trigonal Al₃CuPt₂ [P3̄m1]
functional: TM
electronic density of states near the Fermi level (within about 0.2 eV): 0.210 states/eV per atom